amorphous indium zinc oxide (In:Zn = 1:2 in atomic ratio) with interstitial hydrogen, charge -1, with H bonded to Zn at 1.57 Å, In at 1.91 Å, Zn at 2.12 Å, and 2.28 Å from the nearest O; r2SCAN (remark: a learned potential made the glass; this method's wavenumbers just missed their lab check); highest harmonic vibrational frequency of H 1888 cm⁻¹; Bader atomic charge of H -0.42 e
amorphous indium zinc oxide (In:Zn = 1:1 in atomic ratio) with interstitial hydrogen, charge -1, with H bonded to Zn at 1.61 Å, Zn at 1.64 Å, and 2.50 Å from the nearest O; r2SCAN (remark: a learned potential made the glass; this method's wavenumbers just missed their lab check); highest harmonic vibrational frequency of H 1705 cm⁻¹; Bader atomic charge of H -0.41 e
V_O–H complex with a single H in low-density a-InGaZnO4 (density 5.53 g/cm³), charge +1, with H bonded to Zn at 1.66 Å, Zn at 1.68 Å, and 2.67 Å from the nearest O; r2SCAN (remark: a learned potential made the glass; this method's wavenumbers just missed their lab check); highest harmonic vibrational frequency of H 1502 cm⁻¹; Bader atomic charge of H -0.38 e
interstitial H in amorphous In-Ga oxide (In:Ga = 3:1), charge -1, with H bonded to In at 1.92 Å, In at 1.94 Å, In at 2.43 Å, and 2.44 Å from the nearest O; r2SCAN (remark: a learned potential made the glass; this method's wavenumbers just missed their lab check); highest harmonic vibrational frequency of H 1475 cm⁻¹; Bader atomic charge of H -0.49 e
one H substituting for O in amorphous In-Ga-Zn oxide (In:Ga:Zn = 1:3:2), charge +1, with H bonded to Ga at 1.80 Å, In at 2.04 Å, In at 2.25 Å, and 2.38 Å from the nearest O; r2SCAN (remark: a learned potential made the glass; this method's wavenumbers just missed their lab check); highest harmonic vibrational frequency of H 1213 cm⁻¹; Bader atomic charge of H -0.49 e
interstitial H in amorphous In-Ga-Sn oxide (In:Ga:Sn = 4:1:1), charge -1, with H bonded to In at 1.77 Å, In at 2.36 Å, and 2.26 Å from the nearest O; r2SCAN (remark: a learned potential made the glass; this method's wavenumbers just missed their lab check); highest harmonic vibrational frequency of H 1626 cm⁻¹; Bader atomic charge of H -0.39 e
amorphous indium zinc oxide (In:Zn = 5:1 in atomic ratio) with interstitial hydrogen, charge -1, with H bonded to In at 1.77 Å, In at 1.89 Å, and 2.64 Å from the nearest O; r2SCAN (remark: a learned potential made the glass; this method's wavenumbers just missed their lab check); highest harmonic vibrational frequency of H 1804 cm⁻¹; Bader atomic charge of H -0.41 e
an O vacancy holding one H in amorphous In-Ga-Zn oxide (In:Ga:Zn = 1:1:4), charge -1, with H bonded to In at 1.85 Å, Zn at 1.87 Å, and 2.56 Å from the nearest O; r2SCAN (remark: a learned potential made the glass; this method's wavenumbers just missed their lab check); highest harmonic vibrational frequency of H 1420 cm⁻¹; Bader atomic charge of H -0.46 e
single H trapped at an O vacancy in amorphous In–Zn–O with an In:Zn cation ratio of 2:1, charge -1, with H bonded to In at 1.97 Å, In at 2.07 Å, In at 2.24 Å, and 2.53 Å from the nearest O; r2SCAN (remark: a learned potential made the glass; this method's wavenumbers just missed their lab check); highest harmonic vibrational frequency of H 1184 cm⁻¹; Bader atomic charge of H -0.52 e
one H substituting for O in amorphous In-Ga-Zn oxide (In:Ga:Zn = 2:3:1), charge +1, with H bonded to Ga at 1.61 Å, In at 2.19 Å, and 2.49 Å from the nearest O; r2SCAN (remark: a learned potential made the glass; this method's wavenumbers just missed their lab check); highest harmonic vibrational frequency of H 1661 cm⁻¹; Bader atomic charge of H -0.42 e
amorphous indium gallium zinc oxide (In:Ga:Zn = 3:2:1 in atomic ratio) with interstitial hydrogen, charge -1, with H bonded to In at 1.79 Å, Ga at 1.97 Å, Zn at 2.00 Å, and 2.16 Å from the nearest O; r2SCAN (remark: a learned potential made the glass; this method's wavenumbers just missed their lab check); highest harmonic vibrational frequency of H 1682 cm⁻¹; Bader atomic charge of H -0.45 e
single H trapped at an O vacancy in amorphous In–Si–O with an In:Si cation ratio of 5:1, charge +1, with H bonded to In at 1.81 Å, In at 2.16 Å, and 2.82 Å from the nearest O; r2SCAN (remark: a learned potential made the glass; this method's wavenumbers just missed their lab check); highest harmonic vibrational frequency of H 1452 cm⁻¹; Bader atomic charge of H -0.43 e